{"compound": "transition state of the gas-phase ligand exchange Mo(CH2CHCH2)Cp(CO)2 + BCl3 → MoCpCl(CO)2 + BCl2CH2CHCH2", "system": "singlet path, step 1 of 2", "method": "ωB97X-D3(BJ)", "B–C distance (bond formed in the reaction) [angstrom]": 1.62, "bond order (Mayer) of the B–C bond formed on going from reactants to products": 0.99}